Simulation summary

CHC(CF3)O adsorbed on the Ru(0001) surface / rev-vdW-DF2 / closest C(ads)–Ru(surf) contact: 2.05 Å / closest O(ads)–Ru(surf) contact: 2.04 Å / r(C–H) within the adsorbate: 1.12 Å / d_max(C-C) within the adsorbate: 1.53 Å / r(C–O) within the adsorbate: 1.33 Å / longest C-F bond length in the adsorbate: 1.36 Å